First-principles data

At the r²SCAN level, the (2-21) surface of Na4MoO2N2 (P-1) (ending in Na (out of Na4MoO2) over N, Na3MoO2 (out of Na4MoO2) and N) shows an outer atoms move out from slab middle (Na) of -0.29 Å.